Simulation summary

rev-vdW-DF2//r2SCAN+rVV10 gives the reaction O-Si(OEt)3* + H2 → O-SiH(OEt)2* + EtOH (co-reactant's ligand exchange; following O-H* + Si(OEt)4 → O-Si(OEt)3* + EtOH; the grafted Si is bonded to one O of the surface) on α-cristobalite SiO2(101) surface with 4.9 single silanol groups/nm² (1.63 nm² cell) (remark: r2SCAN+rVV10 missed its lab check on barriers) an activation energy Ea measured from the adsorbed state of 2.00 eV, a TS energy relative to isolated reactants of 1.94 eV, a back-reaction barrier from the surface-bound products of 1.17 eV and an overall energy barrier including desorption (largest rise from any state to a subsequent one) of 2.00 eV.